Simulation summary

Sc8CP3S3 in R-3m | r2SCAN | ρ × λ (worst axis): 24.6 ×10⁻¹⁶ Ω m²
LaVO4 in I41/a | r2SCAN | V NQCC (absolute value): 4.45 MHz | highest V NQR frequency: 0.954 MHz | O-site Vzz: 2.67 ×10²¹ V/m² | ηQ(O): 0.48 | O NQCC (absolute value): 1.65 MHz | highest O NQR frequency: 0.476 MHz
TiCuZn2 in F-43m | r2SCAN | small-sphere absorption in water over the 400–700 nm range: 17 μm²/μm³ | small-sphere absorption in water over the 700–1350 nm range: 6.1 μm²/μm³
Cu2TiTe3 in C2/m | HSE06+SOC | hole effective mass along the heaviest direction: 2.1 m0 | effective hole mass for density of states calculations: 0.68 m0 | effective density of states in the valence band at 300 K: 1.4e+19 cm^-3
Ca1 La1 P1 S1 in R3m, No. 160 | r²SCAN+rVV10 | density-of-states mass of conduction electrons: 1.0 m0 | conduction band effective density of states Nc at 300 K: 2.5e+19 cm^-3 | energy offset of the second conduction band from the first: 2.07 eV | effective hole mass: 1.1 m0 | effective hole mass for density of states calculations: 1.6 m0 | effective density of states in the valence band at 300 K: 5e+19 cm^-3
K2RuF8 in C2/m | r2SCAN | first-neighbor distance r(Ru–F): 1.86 angstrom | minimum F–F interatomic distance: 1.98 angstrom | first-neighbor distance r(K–F): 2.60 angstrom
Fe3NiSi4 in R3 | r2SCAN | ΔHf: -0.34 eV/atom
Br2 Er1 H1 in R3m, No. 160 | r²SCAN+rVV10 | ΔHf: -1.75 eV/atom
Ra3Sb2S8 in P-3m1 | r²SCAN+rVV10 | mean Bader basin volume V_Bader of Ra: 31.6 Å^3 | mean Bader basin volume V_Bader of Sb: 17.7 Å^3 | mean Bader basin volume V_Bader of S: 32.0 Å^3
Al4 Cd1 S1 Sb4 in R3m, No. 160 | GW (G0W0@r²SCAN) | calculated band gap Eg: 1.56 eV
Au4 Ca2 Pd5 in Fmmm, No. 69 | r2SCAN | minimum Pd–Pd interatomic distance: 2.66 angstrom | first-neighbor distance r(Pd–Au): 2.67 angstrom | first-neighbor distance r(Ca–Au): 3.08 angstrom
CaAg3Te3 in R-3 | r²SCAN+rVV10 | ρ × λ (worst axis): 33.6 ×10⁻¹⁶ Ω m²
As1 Sc3 Te2 in C2/m, No. 12 | r2SCAN | mean imaginary part of the interband dielectric function from 800 to 2500 nm: 12
Al1 Te1 in C2/m, No. 12 | r²SCAN+rVV10 shifted to the HSE06 gap | n∞: 2.73 | clamped-ion dielectric permittivity ε(∞): 7.44 | refractive index n (λ = 589 nm): 3.02 | birefringence in the long-wavelength limit: 0.115 | optical birefringence at 589 nm: 0.148 | direct absorption onset at α = 1 μm⁻¹: 2.50 eV
Au4 Ga1 Sn1 in C2/m, No. 12 | r2SCAN | mean net atomic charge of Au from Bader analysis: -0.40 e | mean net atomic charge of Ga from Bader analysis: 0.76 e | mean net atomic charge of Sn from Bader analysis: 0.84 e
K2(H2O2)(C2O4) in C2/c, No. 15 | r²SCAN+SOC | valence-band spin splitting: 0.00 meV | linear spin-splitting coefficient for holes: 0.00 eV Å | conduction band spin-splitting energy: 0.00 meV | conduction-band spin-splitting coefficient α: 0.00 eV Å
Na3Sr3BiSb2 in P-62m | HSE06 | calculated band gap Eg: 1.25 eV
Ce1 Rb4 Sc3 Te8 in R-3m, No. 166 | r²SCAN+rVV10 | occupied Sc 3d band centre relative to the VBM: -2.58 eV | Te 5s electron count per atom (filled states): 1.8 | occupied Te 5s band centre relative to the VBM: -10.89 eV | Te 5p electron count per atom (filled states): 4.9 | occupied Te 5p band centre relative to the VBM: -2.52 eV
La1 Ni8 Sc3 in P3m1, No. 156 | r2SCAN | La 5d electron count per atom (filled states): 2.9 | La 5d-band center vs. EF (occupied states): -2.76 eV | La 4f electron count per atom (filled states): 0.3 | La 4f-band center vs. EF (occupied states): -1.90 eV | Sc 3d electron count per atom (filled states): 1.9 | Sc 3d-band center vs. EF (occupied states): -2.30 eV
Au2 Cl2 S1 in P-1, No. 2 | r²SCAN+rVV10 | mean Bader basin volume V_Bader of Au: 20.9 Å^3 | mean Bader basin volume V_Bader of S: 18.1 Å^3 | mean Bader basin volume V_Bader of Cl: 25.6 Å^3
Co3 Sc1 Zr2 in P-3m1, No. 164 | r2SCAN | Sc-site Vzz: 0.08 ×10²¹ V/m² | ηQ(Sc): 0.00 | Sc NQCC (absolute value): 0.420 MHz | highest Sc NQR frequency: 0.090 MHz
Ba1 Cs1 O4 V1 in Pnma, No. 62 | HSE06 | calculated minimum direct energy gap: 5.65 eV | calculated band gap in the presence of spin-orbit coupling: 5.65 eV
GaZr4S8 in F-43m | r2SCAN | CIELAB lightness: 50 | a* coordinate in CIELAB color space: -2 | b* (CIELAB color): -23 | C*: 23
Ir2 Zn1 Zr1 in P4/mmm, No. 123 | r2SCAN | ΔHf: -0.73 eV/atom